Simulation summary

orthorhombic antipolar polymorph of HfO₂ with Pbca symmetry, epitaxially strained to the (001) plane of the polar phase at +2% biaxial strain, in its own lowest-energy orientation by r2SCAN+rVV10 -> CN_eff(Hf) 6.8, mean bond length around Hf 2.148 Å, CN_eff(O) 3.4, mean bond length around O 2.146 Å